- isolated fluorine atom on freestanding graphene with a one-ring, six-atom nanopore whose 6 rim carbons are replaced by nitrogen: transition-state theory on HSE06-D3(BJ) on r²SCAN+rVV10 geometries (remark: not checked against measurements; rough, by a factor of ten or more; no tunnelling) common logarithm of the rate per second of passage over the barrier through the sheet, from where it lands, at 25 °C -1.7, common logarithm of the rate per second of passage over the barrier through the sheet, from where it lands, at 400 °C 7.0